DFT results

MgLa2TiO6 [C2/m]
functional: MACE-MPA-0+D3(BJ) (machine-learned potential)
energy of formation: -3.52 eV/atom

HgPb3Se3Te [R3m]
functional: optPBE-vdW
remark: without LO-TO splitting
top optical phonon: 153 cm-1

α′-Ag3In, under uniaxial strain of +0.5% in the [111] direction
functional: PBEsol
density of states within about 0.2 eV of the Fermi level: 0.295 states/eV per atom
mean Fermi velocity: 12.21 10⁵ m/s

Ti2Nb3Fe [R-3m]
functional: PBEsol
calculated band gap: 0.00 eV